Task: estimate the PET-OMAD-S (machine-learned potential) result for Pt₄Al₂P₃I₃ in #156.
Answer: G_Hill 21.99 GPa, Young's modulus (Voigt–Reuss–Hill average) 60.19 GPa, elastic tensor component C11 128.5 GPa, elastic tensor component C12 81.05 GPa, elastic tensor component C13 50.62 GPa and elastic tensor component C33 89.55 GPa

Task: estimate the rigid-ion Morse (force field) result for Ca2ZrTiO6 in C2/m.
Answer: G_Hill 91.15 GPa, Young's modulus (Voigt–Reuss–Hill average) 234.7 GPa, Γ-point frequency of the computational cell's topmost phonon branch 903.7 cm^-1, Hill-averaged Poisson ratio 0.288, aggregate compressional wave velocity VP 8.451 km/s and polycrystalline shear wave velocity 4.615 km/s

Q: What does SevenNet-0+D3(BJ) (machine-learned potential) give for ordered Zr₀.₅Ti₀.₅Cl₄ in #3?
A: The G_Hill is 6.89 GPa, the Young's modulus (Voigt–Reuss–Hill average) is 17.58 GPa, the Γ-point frequency of the computational cell's topmost phonon branch is 387.2 cm^-1 and the energy relative to the composition-weighted average of TiCl₄ and ZrCl₄ in their P2/c forms is 0.998 meV/atom.

Task: estimate the PET-MAD-S 1.6 (machine-learned potential) result for AgCuBr2 in R3m.
Answer: G_Hill 3.88 GPa, Young's modulus (Voigt–Reuss–Hill average) 11.27 GPa, elastic tensor component C11 45.28 GPa, elastic tensor component C12 34.00 GPa, elastic tensor component C13 33.10 GPa and elastic tensor component C33 66.53 GPa